{"formula": "La3AgAu", "sg": "Cmcm", "xc": "DFT (LDA)", "remark": "doubtful: it includes the strain energy of another functional's geometry", "energy of mixing from La3Au2 and La3Ag2 in the I4/mmm structure [meV/atom]": -1.885}